Simulation summary

Experimentally, SiC (phase not stated) has a shear modulus of 186 GPa and a Young's modulus of 430 GPa (fibre). Within r2SCAN, SiC (space group P21) is found to have a G-modulus of 191 GPa and a Young's modulus E of 445 GPa.